Au2 Sb1 Tl1 (#123) was studied in optB88-vdW, where its computed band gap equals 0.00 eV. Si2 V1 (#225) was studied in DFT (r2SCAN), where its computed band gap equals 0.00 eV. As measured, Si2 V1 (P6222) has a band gap of 0 eV (a metal, no gap). Ba3 O6 Pb1 Sr2 (#5) was studied in DFT (r2SCAN), where its computed band gap equals 2.80 eV. Within DFT (PBEsol), Pt3Ni3Ge4 (Cm) (at 2.5 GPa) is found to have a computed band gap of 0.00 eV.